Simulation summary

ZnSe, Cr replacing Zn (CrZn), total magnetic moment 3 μB for q = +1 and 4 μB for q = 0
functional: HISS
remark: such values missed their lab check
E_em for electron capture at q = +1 (vertical, if radiative): 2.13 eV
vertical photoionisation energy for hole release from charge state +1: 0.73 eV

cubic diamond (C), Li at a substitutional site (LiC), total magnetic moment 3 μB for q = 0 and 2 μB for q = -1
functional: HSE06
remark: the spin is unsure; such energies were too low in their lab check
E_em for electron capture at q = 0 (vertical, if radiative): 2.75 eV
vertical photoionization energy for electron emission from charge state -1: 3.12 eV
vertical emission energy for radiative hole capture at charge state -1: 2.18 eV
vertical photoionisation energy for hole release from charge state 0: 2.54 eV

ordered Hf₀.₅Zr₀.₅O₂ (Pc, No. 7), Ga–vacancy defect pair (GaHf–VO), O site, 2 Hf + 1 Zr neighbours at a mean 2.11 Å, net moment 1 μB at charge -2 and 0 μB at charge -3
functional: HSE06
remark: it has rearranged away from the named sites; the host also self-traps holes; such energies were too low in their lab check
vertical emission energy for radiative hole capture at charge state -3: 4.31 eV

β-Si₃N₄, Ti–vacancy defect pair (TiSi–VN), at the N site with 3 Si neighbors (average distance 1.73 Å), spin moment 0 μB in the +3 charge state and 1 μB in the +2 charge state, with the +3 charge state in a metastable structure
functional: r²SCAN
remark: one charge is never the lowest (negative U); one charge would lose its carrier to a band; such energies were too low in their lab check
E_em for electron capture at q = +3 (vertical, if radiative): 4.12 eV
vertical photoionisation energy for hole release from charge state +3: 0.87 eV

corundum (Al₂O₃), Ta interstitial (Taᵢ), total magnetic moment 1 μB for q = +4 and 0 μB for q = +3
functional: r²SCAN
remark: the same atoms are lower as another defect; an unsure charge correction; such energies were too low in their lab check
E_em for electron capture at q = +4 (vertical, if radiative): 1.89 eV
vertical photoionization energy for electron emission from charge state +3: 5.66 eV
vertical emission energy for radiative hole capture at charge state +3: 1.49 eV
vertical photoionisation energy for hole release from charge state +4: 5.26 eV

α-quartz SiO₂ (P3₂21, No. 154), P–O defect pair (P(Si)–Oᵢ), M_tot = 1 μ_B at q = 0, M_tot = 0 μ_B at q = -1, metastable state at q = -1
functional: DD-r2SCAN
remark: such values missed their lab check
E_em for electron capture at q = 0 (vertical, if radiative): 3.20 eV
vertical photoionization energy for electron emission from charge state -1: 6.69 eV
vertical emission energy for radiative hole capture at charge state -1: 3.89 eV
vertical photoionisation energy for hole release from charge state 0: 7.38 eV

cubic BAs, As vacancy defect (VAs), total magnetic moment 0 μB for q = +1 and 1 μB for q = 0
functional: HSE06
remark: the same atoms are lower as another defect; such energies were too low in their lab check
E_em for electron capture at q = +1 (vertical, if radiative): 0.90 eV
vertical photoionization energy for electron emission from charge state 0: 1.03 eV
vertical emission energy for radiative hole capture at charge state 0: 0.79 eV
vertical photoionisation energy for hole release from charge state +1: 0.93 eV

AlN, Zn–H defect pair (Zn(Al)–Hᵢ), total magnetic moment 1 μB for q = +1 and 0 μB for q = 0
functional: DD-r2SCAN
remark: such values missed their lab check
E_em for electron capture at q = +1 (vertical, if radiative): 5.36 eV
vertical photoionisation energy for hole release from charge state +1: 1.29 eV

Si, S–Sb defect pair (SSi–SbSi), total magnetic moment 0 μB for q = +1 and 1 μB for q = 0
functional: DD-r2SCAN
remark: it has rearranged away from the named sites; such values missed their lab check
E_em for electron capture at q = +1 (vertical, if radiative): 0.11 eV
vertical photoionization energy for electron emission from charge state 0: 0.18 eV
vertical emission energy for radiative hole capture at charge state 0: 0.97 eV
vertical photoionisation energy for hole release from charge state +1: 1.04 eV

tetragonal SrTiO₃, Co replacing Ti (CoTi), M_tot = 3 μ_B at q = 0, M_tot = 4 μ_B at q = -1, metastable state at q = 0
functional: HISS
remark: depends on the cell's size; may include a distortion of the host itself; such values missed their lab check
E_em for electron capture at q = 0 (vertical, if radiative): 1.91 eV
vertical photoionisation energy for hole release from charge state 0: 2.15 eV

4H-SiC (P6₃mc, No. 186), Mg–H defect pair (Mg(Si)–Hᵢ), Si k-site, spin moment 2 μB at q = +1, 1 μB at q = 0, not the ground-state structure at q = +1 but a metastable one
functional: r²SCAN
remark: one charge would lose its carrier to a band; such energies were too low in their lab check
E_em for electron capture at q = +1 (vertical, if radiative): 2.41 eV
vertical photoionisation energy for hole release from charge state +1: 0.19 eV

beta-Ga₂O₃ (C2/m, No. 12), vanadium replacing Ga, at the Ga site with 6 O neighbors (average distance 2.00 Å), spin moment 0 μB in the +2 charge state and 1 μB in the +1 charge state, with the +2 charge state in a metastable structure
functional: r²SCAN
remark: such energies were too low in their lab check
E_em for electron capture at q = +2 (vertical, if radiative): 1.32 eV

rhombohedral LaAlO₃ (R3̄c, No. 167), Ca replacing La (CaLa), total magnetic moment 1 μB for q = 0 and 0 μB for q = -1
functional: DD-r2SCAN
remark: such values missed their lab check
E_em for electron capture at q = 0 (vertical, if radiative): 4.34 eV
vertical photoionisation energy for hole release from charge state 0: 1.90 eV

monoclinic ZrO₂, C interstitial (Cᵢ), M_tot = 0 μ_B at q = +4, M_tot = 1 μ_B at q = +3, metastable state at q = +3
functional: HSE06
remark: one charge is never the lowest (negative U); such energies were too low in their lab check
E_em for electron capture at q = +4 (vertical, if radiative): 0.63 eV
vertical photoionization energy for electron emission from charge state +3: 4.20 eV

tetragonal GeO₂, Au replacing Ge (AuGe), M_tot = 0 μ_B at q = +1, M_tot = 1 μ_B at q = 0, metastable state at q = 0
functional: HSE06
remark: such energies were too low in their lab check
E_em for electron capture at q = +1 (vertical, if radiative): 0.66 eV
vertical photoionization energy for electron emission from charge state 0: 2.91 eV
vertical emission energy for radiative hole capture at charge state 0: 0.86 eV
vertical photoionisation energy for hole release from charge state +1: 3.12 eV

InGaZnO₄ (P2/m, No. 10), Mg–vacancy defect pair (MgZn–VIn), ordered-cation cell, In site, coordination number 6 (O), d_avg = 2.19 Å, M = 1 μB (q = -2), M = 0 μB (q = -3)
functional: r²SCAN
remark: the same atoms are lower as another defect; the pair isn't bound at some charges; such energies were too low in their lab check
E_em for electron capture at q = -2 (vertical, if radiative): 0.70 eV
vertical photoionisation energy for hole release from charge state -2: 1.09 eV